trigonal K₆OTe₂ (P-3m1, #164) was studied in r2SCAN+rVV10, where its V/N equals 31.8 Å^3/atom.